DFT results

r2SCAN with semicore states run on low-density amorphous InGaZnO₄ (5.53 g/cm³), O atom (bonded to 2 In and 2 Zn at 1.92 to 2.23 Å), undefected host, quenched structure no. 3 (remark: such values missed their lab check; a learned potential made the glass) finished: quadrupole coupling C_Q of ¹⁷O = -1.33 MHz
PBE0-D3(BJ) on r2SCAN+rVV10 geometries run on low-density a-SiO₂, one CO molecule (remark: not checked against measurements; the glass is a bond-switching model) finished: solution energy at the lowest site (from the free gas, negative if bound, median over 5 cells) = -0.32 eV